compound, space group, case, method, remark, result, measured
SrYAl₄, "F4̄3m, #216", -1% biaxial strain in the (110) plane, DFT-LDA, -, "density of states within about 0.2 eV of the Fermi level 0.559 states/eV per atom; energy relative to the unstrained cell 1.983 meV/atom; mean in-plane stress, positive in tension -1.653 GPa", -
CaYIr₂Ga, "Imm2, #44", +1.5% shear strain between [001] and [100], SCAN, -, density of states within about 0.2 eV of the Fermi level 0.522 states/eV per atom, -
CoNi2Cd3, P4/mmm, on the lattice of CoNi2Ga3, HSE, -, density of states within about 0.2 eV of the Fermi level 0.332 states/eV per atom, -
TiPdGe, "P6̄2m, #189", -, DFT-LDA, -, density of states within about 0.2 eV of the Fermi level 0.562 states/eV per atom, -
La₃AlO, "Pm3̄m, #221", on the lattice of La3SnO, HSE, doubtful, density of states within about 0.2 eV of the Fermi level 0.397 states/eV per atom, -
NbW2CN2, Amm2, -, r²SCAN, -, "density of states within about 0.2 eV of the Fermi level 0.342 states/eV per atom; Drude plasma energy (mean over directions) 4.382 eV; resistivity times mean free path, ρλ (mean over directions) 12.57 10⁻¹⁶ Ω m²", -
Y₃ZnGa₃Ge₂, "P6̄2m, #189", -, rSCAN, -, density of states within about 0.2 eV of the Fermi level 0.310 states/eV per atom, -
cubic perovskite BaMoO₃, "Pm3̄m, #221", "+3.6% biaxial strain in the (001) plane, other dimensions held", PBEsol+U, -, "density of states within about 0.2 eV of the Fermi level 0.424 states/eV per atom; energy relative to the unstrained cell 39.83 meV/atom; mean in-plane stress, positive in tension 12.77 GPa", -
Ru2Cu, I4/mmm, -, HSE, -, density of states within about 0.2 eV of the Fermi level 0.508 states/eV per atom; mean Fermi velocity 6.511 10⁵ m/s, -
SrScAg₅, "I4̄m2, #119", -, r2SCAN+D3(BJ)-ATM, -, density of states within about 0.2 eV of the Fermi level 0.524 states/eV per atom, -
Ge₃S₄Te₂, "P3m1, #156", -, sX-LDA, -, density of states within about 0.2 eV of the Fermi level 0.410 states/eV per atom, -
Ge₂S₃Te, "P3m1, #156", on the lattice of Hf2S3Te, HSE, -, density of states within about 0.2 eV of the Fermi level 0.240 states/eV per atom, -
Ta₂MoCr, "Fm3̄m, #225", -, MVS, -, density of states within about 0.2 eV of the Fermi level 0.932 states/eV per atom; mean Fermi velocity 5.001 10⁵ m/s, -
Zr₂TiN, "Immm, #71", -, mBEEF, -, density of states within about 0.2 eV of the Fermi level 0.672 states/eV per atom; mean Fermi velocity 3.135 10⁵ m/s, -
Mo₃Al₅, "Cmmm, #65", -, GGA-PBEsol, -, density of states within about 0.2 eV of the Fermi level 0.663 states/eV per atom; shear modulus (Hill average) 74.72 GPa; Young's modulus (Hill average) 194.9 GPa; Poisson's ratio (Hill average) 0.304; longitudinal speed of sound in a polycrystal 6.705 km/s; transverse speed of sound in a polycrystal 3.557 km/s, -
Ti4NiAu, P4/mmm, -, PBEsol+SOC, -, density of states within about 0.2 eV of the Fermi level 0.710 states/eV per atom, -
MgHfGa₂, "P4/mmm, #123", -, GGA-PBEsol, -, density of states within about 0.2 eV of the Fermi level 0.341 states/eV per atom; mean Fermi velocity 7.198 10⁵ m/s; shear modulus (Hill average) 61.33 GPa; Young's modulus (Hill average) 151.6 GPa; elastic constant C11 162.6 GPa; elastic constant C12 48.70 GPa, -
Ti₂Rh, "I4/mmm, #139", -3% uniaxial strain along [001], HSE, -, "density of states within about 0.2 eV of the Fermi level 0.302 states/eV per atom; mean Fermi velocity 5.489 10⁵ m/s; energy relative to the unstrained cell 8.655 meV/atom; uniaxial stress, positive in tension -6.434 GPa", -
Mg6IrAg2, P-3m1, on the lattice of Mg6IrRh2, GGA-PBEsol, -, density of states within about 0.2 eV of the Fermi level 0.346 states/eV per atom, -
Hf₂TiC₃, "I4/mmm, #139", on the lattice of Hf2ZrC3, BEEF-vdW, -, density of states within about 0.2 eV of the Fermi level 0.146 states/eV per atom, -
TiRhAg2, I4/mmm, at 4.5 GPa, r²SCAN, -, density of states within about 0.2 eV of the Fermi level 0.408 states/eV per atom; mean Fermi velocity 4.134 10⁵ m/s, -
LaPdSiN, P4/nmm, -, optB88-vdW, -, density of states within about 0.2 eV of the Fermi level 0.418 states/eV per atom, -
HfTiAl₂, "P4/mmm, #123", +3% shear strain between [001] and [110], r²SCAN, -, density of states within about 0.2 eV of the Fermi level 0.720 states/eV per atom; mean Fermi velocity 4.553 10⁵ m/s; energy relative to the unstrained cell 5.697 meV/atom; shear stress 3.494 GPa, -
VTi₃, "Fm3̄m, #225", -, vdW-DF2, doubtful, density of states within about 0.2 eV of the Fermi level 1.925 states/eV per atom; mean Fermi velocity 2.439 10⁵ m/s; spin polarisation near the Fermi level -16.93 %; largest spin moment on one atom 1.231 μB, -
Hf₂Sn, "I4/mcm, #140", -, GGA-PBEsol, -, density of states within about 0.2 eV of the Fermi level 0.367 states/eV per atom; shear modulus (Hill average) 65.73 GPa; Young's modulus (Hill average) 167.4 GPa; elastic constant C11 195.4 GPa; elastic constant C12 91.09 GPa; elastic constant C13 74.05 GPa, -
CaIrRuGe₂, "I4̄m2, #119", on the lattice of CaCoRuGe2, HISS, -, density of states within about 0.2 eV of the Fermi level 0.328 states/eV per atom, -
Zn₃Ga, "I4/mmm, #139", -, GGA-PBEsol, -, "density of states within about 0.2 eV of the Fermi level 0.299 states/eV per atom; mean Fermi velocity 13.97 10⁵ m/s; Drude plasma energy (mean over directions) 11.56 eV; Drude plasma energy (in the basal plane) 11.65 eV; Drude plasma energy (along c) 11.36 eV; resistivity times mean free path, ρλ (mean over directions) 5.961 10⁻¹⁶ Ω m²", -
L12-ordered CoPt₃, -, -1.5% biaxial strain in the (001) plane, HSE, -, "density of states within about 0.2 eV of the Fermi level 0.478 states/eV per atom; spin polarisation near the Fermi level 3.42 %; largest spin moment on one atom 2.479 μB; energy relative to the unstrained cell 5.813 meV/atom; mean in-plane stress, positive in tension -4.422 GPa", "unstrained CoPt3 (L1_2 ordered, Pm-3m): ordered moment 1.64 μB (for Co, bulk, chemically ordered, polarized neutron scattering)"
NbSiAs, "P4/nmm, #129", on the lattice of NbSiSb, GGA-PBEsol, -, density of states within about 0.2 eV of the Fermi level 0.262 states/eV per atom, -
ZrIr₂In, "Pmmm, #47", -, DFT-LDA, -, density of states within about 0.2 eV of the Fermi level 0.288 states/eV per atom; mean Fermi velocity 6.667 10⁵ m/s, -
ZnVF₆, "R3̄m, #166", -, GGA-PBEsol, -, density of states within about 0.2 eV of the Fermi level 0.600 states/eV per atom; spin polarisation near the Fermi level 98.01 %; largest spin moment on one atom 0.750 μB, -
Cu₃S₂, "R32, #155", on the lattice of Pd3S2, WC, -, density of states within about 0.2 eV of the Fermi level 1.069 states/eV per atom, -